amorphous In-Ga-O with In:Ga = 2:1, O atom (of a hydroxyl; neighbours In at 2.26 Å (which has 6 O), In at 2.32 Å (6 O); H at 0.973 Å; 0.97 Å from the defect) at interstitial H (charge +1; as a hydroxyl; nearest metals In at 2.5 Å, Ga at 2.6 Å, In at 2.6 Å, Ga at 2.8 Å and In at 2.8 Å), broadening = 1 eV, energy calibrated to expt. ZnO peak by r2SCAN with half a core hole (remark: such values missed their lab check; a learned potential made the glass) → O K-edge absorption onset at a cross section of 0.25 Mb 532.99 eV, spectral centroid Ec of the oxygen K-edge absorption in the range 528 to 548 eV 539.43 eV, energy of the 1st of 2 peaks in the oxygen K-edge X-ray absorption spectrum 535.8 eV, absorption peak position E_peak at the O K edge (peak 2 of 2) 539.5 eV
amorphous Ga-Zn-O with Ga:Zn = 2:1, O atom (neighbours Ga at 1.79 Å (which has 4 O), Zn at 1.89 Å (4 O), Zn at 1.98 Å (4 O)), quenched sample no. 7, free of defects, convolved with a 1 eV broadening function, energies calibrated on the observed peak of ZnO by r2SCAN with a full core hole (remark: such values missed their lab check; a learned potential made the glass) → O K-edge absorption onset at a cross section of 0.25 Mb 532.30 eV, spectral centroid Ec of the oxygen K-edge absorption in the range 528 to 548 eV 538.74 eV, energy of the 1st of 2 peaks in the oxygen K-edge X-ray absorption spectrum 534.0 eV, absorption peak position E_peak at the O K edge (peak 2 of 2) 536.1 eV